We ran RPBE on a H interstitial in Co in P6_3/mmc (ferromagnetic, energetically preferred site, H with 6 Co neighbors, H referenced to gas-phase H2) and found that its solution energy (without zero-point energy) is 0.22 eV and its solution energy (with zero-point energy) is 0.25 eV.
We ran r²SCAN on an O atom (bonded to 1 In, 1 Ga and 1 Zn; 2.56 Å from the defect) at an O vacancy holding two H (charge +2; as one H on metal and a hydroxyl; the missing O was bonded to 1 In and 2 Ga; nearest metals Ga at 1.7 Å, In at 2.2 Å, Ga at 2.5 Å, Zn at 3.0 Å and Ga at 3.5 Å) in a-InGaZnO4 at a low density of 5.53 g/cm³ (remark: not checked against measurements; a learned potential made the glass; without the cell's charged background, about 0.2 eV higher per unit of positive charge; with the core hole its sign may differ) and found that its initial-state O 1s binding-energy shift (relative to its element's mean in the defect-free film) is -0.31 eV and its initial-state O 1s binding-energy shift (relative to the same atom without the defect) is 0.08 eV.